{"formula": "Rb3SrCd2Cl9", "sg": "P-3m1", "xc": "r²SCAN + SOC", "VB spin splitting [meV]": 0.00, "α (VB spin splitting) [eV Å]": 0.00, "spin-splitting energy ΔE (CB) [meV]": 0.00, "conduction-band spin-splitting coefficient α [eV Å]": 0.00}
{"formula": "rhombohedral RbAg2Be2F7", "sg": "R32", "xc": "r²SCAN + SOC", "VB spin splitting [meV]": 27, "spin-splitting energy ΔE (CB) [meV]": 0.00}
{"formula": "KGaBr6", "sg": "P1", "xc": "r²SCAN + SOC", "VB spin splitting [meV]": 81, "spin-splitting energy ΔE (CB) [meV]": 4}
{"formula": "Cu2HgCl4", "sg": "P-42m", "xc": "r²SCAN + SOC", "VB spin splitting [meV]": 0.00, "α (VB spin splitting) [eV Å]": 0.12, "spin-splitting energy ΔE (CB) [meV]": 0.00, "conduction-band spin-splitting coefficient α [eV Å]": 0.15}
{"formula": "K3ScNb2O8", "sg": "P-3m1", "xc": "r²SCAN + SOC", "VB spin splitting [meV]": 0.00, "α (VB spin splitting) [eV Å]": 0.00, "spin-splitting energy ΔE (CB) [meV]": 0.00, "conduction-band spin-splitting coefficient α [eV Å]": 0.00}
{"formula": "orthorhombic C4H11NO4", "sg": "Pca2_1", "xc": "r²SCAN + SOC", "VB spin splitting [meV]": 0.00, "spin-splitting energy ΔE (CB) [meV]": 1}
{"formula": "monoclinic Cs5KH6", "sg": "C2/m", "xc": "r²SCAN + SOC", "VB spin splitting [meV]": 0.00, "α (VB spin splitting) [eV Å]": 0.00, "spin-splitting energy ΔE (CB) [meV]": 0.00, "conduction-band spin-splitting coefficient α [eV Å]": 0.00}
{"formula": "monoclinic SrHf2F10", "sg": "C2/c", "xc": "r²SCAN + SOC", "VB spin splitting [meV]": 0.00, "α (VB spin splitting) [eV Å]": 0.00, "spin-splitting energy ΔE (CB) [meV]": 0.00, "conduction-band spin-splitting coefficient α [eV Å]": 0.00}